{"formula": "RbCrF6", "sg": "R-3", "case": "(11-20) surface plane, 11.3 Å thin film", "xc": "PBEsol", "magnetic moment [μB/atom]": 0.12}